DFT results

We ran GGA-PBEsol on Pt3IrAl4 (#146) (+2% [0001] uniaxial strain) and found that its mean density of states in a window of roughly ±0.2 eV centred on E_F is 0.469 states/eV per atom, its total energy per atom referenced to zero strain is 3.439 meV per atom and its uniaxial tensile stress (negative in compression) is 3.740 GPa.

When MoVS4 (#187) is calculated with PBE+D3(BJ), the mean density of states in a window of roughly ±0.2 eV centred on E_F is 0.317 states/eV per atom, the DOS spin polarization near E_F is -35.63 % and the highest spin magnetic moment among all atomic sites is 0.677 μB.

When ZrNbZn2 (#38) is calculated with GGA-PBE, the mean density of states in a window of roughly ±0.2 eV centred on E_F is 1.126 states/eV per atom and the average electron speed at the Fermi level is 2.764 10⁵ m/s.

When AuGaSSe (#8) (+1% equibiaxial strain in (001)) is calculated with r2SCAN+D3(BJ) (remark: doubtful), the mean density of states in a window of roughly ±0.2 eV centred on E_F is 0.091 states/eV per atom.

When rocksalt TiN (#225) is calculated with PW91+SOC, the mean density of states in a window of roughly ±0.2 eV centred on E_F is 0.427 states/eV per atom and the average electron speed at the Fermi level is 6.961 10⁵ m/s.

When Th3Ge2 (#127) (-1.5% equibiaxial strain in (001)) is calculated with r²SCAN, the mean density of states in a window of roughly ±0.2 eV centred on E_F is 0.834 states/eV per atom, the total energy per atom referenced to zero strain is 5.443 meV per atom and the mean biaxial stress (tension positive) is -2.241 GPa.

We ran GGA-PBE on MnPtNiGe (#216) and found that its mean density of states in a window of roughly ±0.2 eV centred on E_F is 0.582 states/eV per atom, its average electron speed at the Fermi level is 4.818 10⁵ m/s, its DOS spin polarization near E_F is -18.47 % and its highest spin magnetic moment among all atomic sites is 3.557 μB.

We ran LDA on Mo2Rh (Fm-3m) (at 3 GPa) and found that its mean density of states in a window of roughly ±0.2 eV centred on E_F is 1.062 states/eV per atom, its average electron speed at the Fermi level is 3.887 10⁵ m/s, its second-order elastic constant C11 is 283.1 GPa, its second-order elastic constant C12 is 224.3 GPa and its second-order elastic constant C44 is -34.59 GPa.

We ran optB88-vdW on PtHgSeTe (#123) and found that its mean density of states in a window of roughly ±0.2 eV centred on E_F is 0.542 states/eV per atom and its average electron speed at the Fermi level is 8.323 10⁵ m/s.

When FeCoPt2 (#65) is calculated with LDA, the mean density of states in a window of roughly ±0.2 eV centred on E_F is 1.002 states/eV per atom, the average electron speed at the Fermi level is 3.157 10⁵ m/s, the DOS spin polarization near E_F is -59.38 % and the highest spin magnetic moment among all atomic sites is 2.952 μB.

When BaHfGe2Cl (Cc) (+2.4% uniaxial strain along [100], other dimensions held) is calculated with GGA-PBE, the mean density of states in a window of roughly ±0.2 eV centred on E_F is 0.357 states/eV per atom, the total energy per atom referenced to zero strain is 2.422 meV per atom and the uniaxial tensile stress (negative in compression) is 1.197 GPa.

When HfZrTi2Si4 (#6) (+3% [001] uniaxial strain) is calculated with GGA-PBE, the mean density of states in a window of roughly ±0.2 eV centred on E_F is 0.332 states/eV per atom, the total energy per atom referenced to zero strain is 7.027 meV per atom and the uniaxial tensile stress (negative in compression) is 4.553 GPa.